DFT results

With r2SCAN, we obtain for a Zn atom (bonded to 4 O; 3.37 Å from the defect) at an O vacancy holding one H (charge -1; as H on metal; the missing O was bonded to 2 In and 2 Zn; nearest metals Zn at 1.9 Å, In at 2.1 Å, In at 2.3 Å, Zn at 2.7 Å and Zn at 3.2 Å) in amorphous In-Zn-O with In:Zn = 1:2 (remark: such values missed their lab check; a learned potential made the glass; it may ionize in a larger cell; metals trap two of the electrons, and in HSE06 such forms are almost never as stable as charge +1) a quadrupole coupling C_Q of ⁶⁷Zn of 18.7 MHz and a field-gradient asymmetry η of 0.41.
Calculations on a Zn atom (bonded to 3 O; to 5 O without the defect; 3.62 Å from the defect) at an O vacancy (charge +2; the missing O was bonded to 2 Ga and 1 Zn; nearest metals Zn at 2.3 Å, Ga at 2.9 Å, Ga at 2.9 Å, Zn at 3.0 Å and Zn at 3.2 Å) in amorphous Ga-Zn-O with Ga:Zn = 1:5 with r2SCAN (remark: such values missed their lab check; a learned potential made the glass; includes a lasting rearrangement of the glass; the sign means little, as η is near 1) yield a quadrupole coupling C_Q of ⁶⁷Zn of -47.6 MHz and a field-gradient asymmetry η of 0.93.
Calculations on a Zn atom (neighbours O at 1.91, 1.97, 1.98 and 2.04 Å; nearest metal Zn at 2.77 Å; 3.56 Å from the defect) at interstitial H (charge +1; as a hydroxyl; nearest metals Ga at 2.5 Å, Zn at 2.6 Å, Zn at 2.7 Å, Ga at 2.8 Å and Zn at 3.0 Å) in amorphous Ga-Zn oxide (Ga:Zn = 1:2) with LAK on r2SCAN geometries (remark: such values missed their lab check; a learned potential made the glass; includes a lasting rearrangement of the glass; the sign means little, as η is near 1) yield a quadrupole coupling C_Q of ⁶⁷Zn of -16.5 MHz and a field-gradient asymmetry η of 0.95.
With HSE06 on r2SCAN geometries, we obtain for a Zn atom (bonded to 3 O; 3.08 Å from the defect) at interstitial H (charge +1; as a hydroxyl; nearest metals Zn at 2.4 Å, Zn at 2.4 Å, In at 2.5 Å, In at 2.6 Å and In at 2.7 Å) in amorphous multicomponent oxide with In, Ga and Zn cations in a mole ratio of 2:1:3 (remark: such values missed their lab check; a learned potential made the glass) a quadrupole coupling C_Q of ⁶⁷Zn of 48.9 MHz.